DFT results

## NbSbO5 (Cc)
HSE results
calculated band gap: 4.15 eV

## B3O2F5 (Cc)
r²SCAN results
shear modulus: 19 GPa
Young's modulus: 45 GPa